{"formula": "WO₂Cl₂(ads) → WOCl₂(ads) + O(ads) on WSi₂(112) (tetragonal, Si termination, Cl precoverage 8.0 nm⁻²)", "case": "1.24 nm² surface supercell", "xc": "harmonic transition-state theory on optB88-vdW//rev-vdW-DF2", "remark": "the same calculation in rev-vdW-DF2 missed its lab check on clean surfaces' barriers; the surface itself rearranges; the layer rearranges into a higher form than its reference, and a lower one may exist; an adsorbed state may be short-lived; the layer has a lower arrangement that the search missed; may include a further rebuilding of the surface; may be too fast, as any rise to the separated fragments isn't counted", "200 °C forward rate constant, log10(k/s⁻¹)": 5.0, "300 °C forward rate constant, log10(k/s⁻¹)": 6.4, "400 °C forward rate constant, log10(k/s⁻¹)": 7.4}
{"formula": "clean Ir(111) surface", "case": "band of the antisymmetric C-H stretch of CH3 bonded to N (2 modes per cell) at the reacting site before the step NMe2* + H* → HNMe2 (earlier: HNMe2 dissociates at a bond to H), 1.0 nm² supercell", "xc": "PBEsol", "remark": "such values missed their lab check in r2SCAN+rVV10", "intensity-weighted average harmonic wavenumber [cm^-1]": 3000}
{"formula": "a single Pt adatom on Hf(0001)", "xc": "transition-state theory on PBEsol", "remark": "the same calculation in r2SCAN+rVV10 missed its lab check on barriers", "per-path rate constant for hopping in the lowest-barrier direction at 25 °C [s⁻¹]": 1.4e+06, "per-path rate constant for hopping in the lowest-barrier direction at 100 °C [s⁻¹]": 2.4e+07, "per-path rate constant for hopping in the lowest-barrier direction at 250 °C [s⁻¹]": 6.3e+08, "per-path rate constant for hopping in the lowest-barrier direction at 400 °C [s⁻¹]": 3.8e+09}
{"formula": "wurtzite gallium mononitride", "sg": "P6₃mc", "case": "gallium-site ruthenium, charge +2, spin 1/2, about Cs symmetry, nucleus: Ga with 4 N at 1.92 to 2.05 Å, 3.24 Å from the atom with the most spin, mean of 2 alike", "xc": "HSE06", "remark": "the isotropic part lacks core polarization", "smallest-magnitude principal value of the ⁶⁹Ga hyperfine tensor [MHz]": 22.6, "middle principal value of A(⁶⁹Ga) by magnitude [MHz]": 23.1, "⁶⁹Ga principal hyperfine coupling constant (largest in magnitude) [MHz]": 43.3}
{"formula": "the gas-phase insertion Si(CH3)4 + SiHCl → CH3SiHClSi(CH3)2CH3", "xc": "PBE0-D3(BJ)//ωB97X-D3(BJ)", "ΔHr(T = 298 K) [kJ/mol]": -207.9}
{"formula": "HBr-adsorbed Cu₂O(111) (surface density 4.8 HBr nm⁻², no preadsorbed species)", "case": "surface unit cell of 1.24 nm²", "xc": "r2SCAN+rVV10", "remark": "a rebuilt layer, which a real surface needn't reach", "mean atoms-in-molecules (AIM) charge by Bader partitioning for added Br with Cu coordination number 1 [e]": -0.53, "mean length of the Br-Cu bonds formed by added Br with Cu coordination number 1 [angstrom]": 2.219}
{"formula": "monoclinic hafnium dioxide", "case": "defect pair of hafnium-site aluminum and hafnium-site aluminum, lowest formation energy configuration for each q", "xc": "HSE06", "remark": "not checked against measurements", "ΔE^f (q = -2, EF = Ev, hydrostatic, ΔV/V0 = -1.5%) [meV]": -97, "ΔE^f (q = -2, EF = Ev, hydrostatic, ΔV/V0 = +1.5%) [meV]": 127, "ΔE_form (-2% biaxial strain, (001) plane, q = -2, EF at VBM) [meV]": -498, "ΔE_form (+2% biaxial strain, (001) plane, q = -2, EF at VBM) [meV]": 356, "formation energy change ΔE_form at the VBM for defect charge -2 (uniaxial stress ∥ [100], -1% strain) [meV]": 23, "formation energy change ΔE_form at the VBM for defect charge -2 (uniaxial stress ∥ [100], +1% strain) [meV]": -15}
{"formula": "low quartz (silicon(IV) oxide)", "case": "defect pair of interstitial potassium and oxygen-site carbon, lowest formation energy configuration for each q", "xc": "DD-r2SCAN", "remark": "the supercell may bias an open shell's anisotropy; not checked against measurements", "P_min (q = 0), lowest principal value of the elastic dipole tensor Pij (P > 0 for expansion) [eV]": 4.5, "intermediate eigenvalue of the elastic dipole tensor in charge state 0 (positive for lattice expansion) [eV]": 5.1, "largest principal value of the elastic dipole tensor in charge state 0 (positive for lattice expansion) [eV]": 10.4}
{"formula": "amorphous multicomponent oxide with In, Ga and Zn cations in a mole ratio of 2:1:2", "case": "O atom (bonded to 2 In, 1 Ga and 1 Zn at 2.06 to 2.17 Å), pristine structure from quench run 7", "xc": "r2SCAN", "remark": "such values missed their lab check; a learned potential made the glass", "¹⁷O NMR quadrupolar coupling parameter C_Q [MHz]": -3.02, "quadrupole asymmetry parameter η": 0.32}
{"formula": "the reaction TaF5* → TaF4* + F* on Si-terminated TaSi2(10-12) precovered with 7.9 Cl per nm²", "case": "1.53 nm² cell", "xc": "r2SCAN+rVV10//rev-vdW-DF2", "remark": "the same calculation in rev-vdW-DF2 missed its lab check on clean surfaces' barriers; the surface itself rearranges; counts from the reactant's rearranged layer; the top may be too high, as its layer is in a higher form than the reactant's; may include a further rebuilding of the surface; it binds differently on the clean surface", "difference in gas-referenced transition-state energy between the covered and clean surfaces (covered − clean) [eV]": 1.71}
{"formula": "amorphous In-Ga oxide (In:Ga = 1:5)", "case": "Ga atom (with a share of the trapped electrons; neighbours O at 1.91, 1.94 and 1.95 Å; nearest metal Ga at 2.43 Å; 1.55 Å from the defect) at an O vacancy with one H 2.9 Å away (charge -1; as H on metal; the missing O was bonded to 4 Ga; the metals nearest to the vacant site are Ga at 1.4 Å, Ga at 1.5 Å, Ga at 2.4 Å, Ga at 3.5 Å and Ga at 3.8 Å)", "xc": "LAK on r2SCAN geometries", "remark": "such values missed their lab check; a learned potential made the glass; metals trap two of the electrons, and in HSE06 such forms are almost never as stable as charge +1", "gallium-71 quadrupolar coupling C_Q [MHz]": -26.6, "quadrupole asymmetry parameter η": 0.07}
{"formula": "gas-phase oxidative addition of GeH₄ to MoCl₄ to form MoH(GeH₃)Cl₄", "xc": "ωB97X-D3(BJ)", "S(TS) − S(reactants) at 298 K and 1 bar, singlet path, reactants at infinite separation [J/(mol K)]": -152.3, "zero-point energy contribution to the TS enthalpy on the singlet path relative to isolated reactants [kJ/mol]": 7.6}
{"formula": "otherwise clean GaN(101̄0) surface with a lone Mg atom in the nearest same-kind top site that isn't bonded to the site", "case": "reaction NH3(g) + CH3* → NH2* + CH4(g) (exchange with a surface group; the molecule's H atom bonds to the surface group's C atom, and the rest of the molecule stays on the surface) at a surface Ga atom, H adsorbed on a neighbouring N atom, 1.32 nm² slab cell", "xc": "rev-vdW-DF2//r2SCAN+rVV10", "remark": "not checked against measurements", "Ea from the adsorbed state [eV]": 1.52, "relative energy of the transition state (zero = separated reactants) [eV]": 0.05, "Ea,rev (from adsorbed products) [eV]": 0.93}
{"formula": "diamond (carbon)", "case": "defect pair of sulfur at a substitutional site and sulfur at a substitutional site, charge -2, atom: S with 7 C at 1.67 to 2.11 Å and 1 S at 2.34 Å, part of the defect", "xc": "r2SCAN ΔSCF", "remark": "such values missed their lab check, which had only other elements; one k-point can split like atoms by about 0.3 eV", "S 2p core-level shift with respect to S_C in the +2 charge state [eV]": -7.79, "S 2p BE shift due to initial-state effects, relative to the S-on-C defect at q = +2 [eV]": -7.31, "final-state contribution to the S 2p core-level shift relative to S on the C site in charge state +2 [eV]": -0.48}
{"formula": "intermediate of the gas-phase ligand exchange Co(EtCp)2 + AlH3 → CoH(EtCp) + AlH2(EtCp)", "case": "2S+1 = 2, both reacting bonds (old and new) present", "xc": "ωB97M-V//ωB97X-D3(BJ)", "remark": "not checked against measurements", "ΔH(298 K) relative to separated reactants [kJ/mol]": -60.3}
{"formula": "gaseous StBu", "case": "name: tert-butanethiyl radical", "xc": "G0W0@ωB97X-D3(BJ)//ωB97X-D3(BJ)", "remark": "not checked against measurements", "binding energy of the occupied level numbered 1 from the HOMO, degenerate sets counted once [eV]": 9.0, "binding energy of the occupied level numbered 2 from the HOMO, degenerate sets counted once [eV]": 9.4, "binding energy of the occupied level numbered 3 from the HOMO, degenerate sets counted once [eV]": 10.5, "binding energy of the occupied level numbered 4 from the HOMO, degenerate sets counted once [eV]": 11.4, "binding energy of the occupied level numbered 5 from the HOMO, degenerate sets counted once [eV]": 11.7, "binding energy of the occupied level numbered 6 from the HOMO, degenerate sets counted once [eV]": 12.4}
{"formula": "thermal Ni(iPr-dad)2/HCOOH ALD process for Ni on Ni(111)", "case": "doses: 10 Pa for 2 s then 100 Pa for 10 s, with 5 s purges, iPr-dad: 1,4-diisopropyl-1,4-diazabutadiene", "xc": "a mean-field microkinetic model on rev-vdW-DF2 (worse than guessing on published processes)", "remark": "this model missed its lab check; may miss an oxide, with no Hubbard U; the model has no sink for the precursor's carbon, so any that stays limits growth; self-limited growth", "net areal density of Ni atoms added per cycle at 400 °C [atoms/nm²]": 1.4}
{"formula": "normal spinel magnesium aluminium oxide", "case": "interstitial ruthenium", "xc": "DD-RSH-CAM", "remark": "a lower state may be missing; less sure for a partly filled d or f shell; the host's gap may be too wide; this method missed its lab check", "E(2+/3+) - E_VBM [eV]": 3.80, "E_CBM - E(2+/3+) [eV]": 5.44, "E(+/2+) - E_VBM [eV]": 6.40, "E_CBM - E(+/2+) [eV]": 2.83, "E(2-/-) - E_VBM [eV]": 8.11, "E_CBM - E(2-/-) [eV]": 1.13}
{"formula": "a-Si₃N₄ surface at coverages of 4.3 nm⁻² for NH₂ and 4.3 nm⁻² for NH", "case": "etch step (*N)2(*NH)SiF + HF(g) + HF(g) → (*N)2SiF2 + *NH2 + HF(g) (HF breaking the Si-N back bond (to *NH), with a second HF as the proton's relay), Si site, starting coordination 1 F (1.61 Å) + 3 N (1.70, 1.78, 1.82 Å), rupture of the 1.70 Å bond, lateral cell area 1.16 nm²", "xc": "r2SCAN+rVV10", "remark": "one patch of a glass that a learned potential made; one site of one small amorphous model; the surface is metastable, as it has a lower form", "slab HOMO energy vs. vacuum before the reaction step [eV]": -4.74, "energy of the lowest unoccupied state of the initial slab, referenced to vacuum [eV]": -0.89}
{"formula": "rearranged form of bare monoclinic ZrO2(001), after replacing 2.8 O per nm² by S", "case": "surface unit cell of 1.07 nm²", "xc": "r2SCAN+rVV10", "mean QTAIM (Bader) atomic charge in the starting surface, surface Zr subsequently bonded to 1 added S [e]": 2.61, "⟨q_Bader⟩ after modification, surface Zr coordinated by 1 added S [e]": 2.53, "initial mean bond distance to back-bonded O neighbours, intact bonds, for surface Zr that takes up 1 added S [angstrom]": 2.116, "mean Zr–O back-bond length after modification, intact back bonds of surface Zr bonded to 1 added S [angstrom]": 2.146}
{"formula": "organosilicate glass (SiCOH) with 25% of its bridges as Si-CH₂-Si (Si₃₂C₁₆O₄₈H₃₂ model)", "case": "reaction Si-C + HBr → Si-Br + H-C of one molecule with one Si-C bond, pre-reactive complex, single site picked for low TS energy, d(Si–C) = 1.87 Å, attacked Si coordination 2 O + 2 C, leaving C coordination 2 H + 2 Si, angles to the bond at C = 109°, 110°, 111°", "xc": "r2SCAN+rVV10", "remark": "the glass is a bond-switching model", "Si–C distance (attacked atom to leaving atom) [angstrom]": 1.87, "d(Si–Br) between the attacked atom and the Br from the molecule [angstrom]": 3.98, "Br(molecule)–H(transferred) distance [angstrom]": 1.45, "distance between the leaving-group carbon and the transferring hydrogen [angstrom]": 3.47}
{"formula": "Al₂O₃ glass", "case": "one triplet O2 molecule, at the bottleneck in one periodic cell, closest contact 2.02 Å between O of the gas and Al of the glass, opening centred 1.63 Å from the nearest atom of the undisturbed structure", "xc": "PBE0-D3(BJ) on r2SCAN+rVV10 geometries", "remark": "not checked against measurements; a learned potential made the glass; bonds of the glass change; the search can miss sites where the gas takes an electron or reacts; for the intact gas, which may also react with the glass; what the saddle joins is unconfirmed; the gas is partly an ion, which semilocal DFT favours; some of the gas's spin passes to the glass; the barrier is only a lower bound for its path; a lower path may be missing; the top is approximate, as no saddle converged", "overall permeation barrier along the optimal minimum-energy path (MEP) through the glass, referenced to the isolated gas species [eV]": 4.83, "percolation barrier for diffusion through the glass, measured from the deepest site [eV]": 4.25}
{"formula": "B4 zinc monoxide", "case": "zinc-site vanadium, charge state +1, 2 unpaired electrons, free-carrier scattering neglected, defect concentration 1 × 10²⁰ cm⁻³", "xc": "HSE06 (partly with r2SCAN force constants) + T-matrix and Boltzmann transport", "remark": "the same calculation in r2SCAN missed its lab check on dopants that give free carriers; the defect's scattering is probably a little low; leaves out scattering by the defect's spin or reorientation; the longest shear waves are probably too slow", "average phonon-defect scattering rate at 0.5 THz [ns⁻¹]": 0.0094, "average phonon-defect scattering rate at 1 THz [ns⁻¹]": 0.099}
{"formula": "B4 Al₀.₆₇Sc₀.₃₃N with 8.33% As occupancy of the anion site", "case": "no applied stress, one SQS realization with cell contents Al₃₂Sc₁₆N₄₄As₄", "xc": "r2SCAN", "remark": "the same calculation in r2SCAN+rVV10 missed its lab check", "squared thickness-mode coupling factor k_t² [%]": 7.8}